## PdPt₃Si₄ [P1̄], under uniaxial strain of -1.5% in the [100] direction
AM05 results
average DOS within approximately ±0.4 eV of the Fermi level: 0.252 states/eV per atom

## Sc₅HfN₅ [C2/m], under 9 GPa
hybrid DFT (HSE06) results
average DOS within approximately ±0.4 eV of the Fermi level: 0.220 states/eV per atom

## Ru₂Co₃Si₁₀ [R3̄m], under 5 GPa
DFT (r2SCAN) results
average DOS within approximately ±0.4 eV of the Fermi level: 0.355 states/eV per atom

## Cs₄CrGeBr₁₂ [R3̄m], under uniaxial strain of -3% in the [0001] direction
N12 results
average DOS within approximately ±0.4 eV of the Fermi level: 0.839 states/eV per atom
spin polarization near the Fermi level: 27.35 %
largest single-site spin moment (m_max): 2.258 μ_B

## Ni2GeS4 [Fd-3m], +3% biaxial strain in the (001) plane
DFT (r2SCAN) results
average DOS within approximately ±0.4 eV of the Fermi level: 0.690 states/eV per atom
mean biaxial stress (tension positive): 1.911 GPa

## MnGe (manganese monogermanide) [P6/mmm], NSP calculation
HSE12s results
average DOS within approximately ±0.4 eV of the Fermi level: 0.529 states/eV per atom
energy relative to the FM-initialized state: 2702 meV per Mn atom

## Ba₂CuAuAs₂ [C2/m], sheared by +0.75% between the [010] and [100] axes
DFT (PBEsol) results
average DOS within approximately ±0.4 eV of the Fermi level: 0.187 states/eV per atom
strain energy: 0.157 meV per atom
shear stress τ: 0.260 GPa

## Sr3Ta2TiO9 [P-3m1], -0.8% uniaxial strain along [11-20]
DFT (PBEsol) results
average DOS within approximately ±0.4 eV of the Fermi level: 0.218 states/eV per atom
strain energy: 0.630 meV per atom
σ (uniaxial, tension positive): -1.787 GPa

## HfSn₃S₄Se₂Te₂ [Cm], -1.6% (001) biaxial strain
rev-vdW-DF2 results
average DOS within approximately ±0.4 eV of the Fermi level: 0.273 states/eV per atom
strain energy: 2.764 meV per atom
mean biaxial stress (tension positive): -1.022 GPa

## Bi₂Sn₃As₆ [R3m]
rSCAN results
average DOS within approximately ±0.4 eV of the Fermi level: 0.253 states/eV per atom

## FeCoPt [Pnma]
vdW-DF-cx results
average DOS within approximately ±0.4 eV of the Fermi level: 1.211 states/eV per atom
spin polarization near the Fermi level: -30.97 %
largest single-site spin moment (m_max): 2.646 μ_B

## TiRuSi [Pnma], under uniaxial strain of +1% in the [010] direction
hybrid DFT (HSE06) results
remark: doubtful: the average over energy may be far from the value at the Fermi level itself, and can even change the other way
average DOS within approximately ±0.4 eV of the Fermi level: 0.201 states/eV per atom

## NbHfPt₂Se₈ [C2/m]
rev-vdW-DF2 results
average DOS within approximately ±0.4 eV of the Fermi level: 0.298 states/eV per atom

## Mo3VS2Se6 [P3m1]
r2SCAN+rVV10 results
average DOS within approximately ±0.4 eV of the Fermi level: 0.499 states/eV per atom
spin polarization near the Fermi level: 16.73 %
largest single-site spin moment (m_max): 1.149 μ_B

## PdCuIn [P6̄m2]
LDA (VWN) results
average DOS within approximately ±0.4 eV of the Fermi level: 0.342 states/eV per atom

## NbW₂Mo₃Co₇ [R3m], -1.2% (0001) biaxial strain
DFT (PBEsol) results
average DOS within approximately ±0.4 eV of the Fermi level: 1.173 states/eV per atom
spin polarization near the Fermi level: -3.56 %
largest single-site spin moment (m_max): 0.693 μ_B
strain energy: 7.232 meV per atom
mean biaxial stress (tension positive): -7.455 GPa

## Mo₂Re₂S₇Se [P3m1], under 0.5 GPa
HSE12s+SOC results
average DOS within approximately ±0.4 eV of the Fermi level: 0.307 states/eV per atom

## SbAl4BAs6 [P3m1]
hybrid DFT (HSE06) results
average DOS within approximately ±0.4 eV of the Fermi level: 0.211 states/eV per atom

## C7Si5 [Pm]
MS-PBEl results
average DOS within approximately ±0.4 eV of the Fermi level: 0.141 states/eV per atom

## MnOs₆Ga₆ [Immm], keeping the MnFe₆Ga₆ lattice
DFT (PBEsol) results
average DOS within approximately ±0.4 eV of the Fermi level: 0.792 states/eV per atom
spin polarization near the Fermi level: -6.86 %
largest single-site spin moment (m_max): 3.604 μ_B

## CrFeB8 [Pmn21], at 8 GPa
DFT (PBEsol) results
average DOS within approximately ±0.4 eV of the Fermi level: 0.245 states/eV per atom

## ordered Ta₀.₅Nb₀.₅C [C2/m], C2/m-ordered
DFT (r2SCAN) results
average DOS within approximately ±0.4 eV of the Fermi level: 0.329 states/eV per atom
relative energy E_rel (reference: Cm ordering): 0.609 meV per atom

## Y₆Si₂PTe₃ [C2/m]
DFT (r2SCAN) results
average DOS within approximately ±0.4 eV of the Fermi level: 0.227 states/eV per atom

## ordered Hf₁.₅Ti₀.₅O [C2/m]
hybrid DFT (HSE06) results
average DOS within approximately ±0.4 eV of the Fermi level: 0.258 states/eV per atom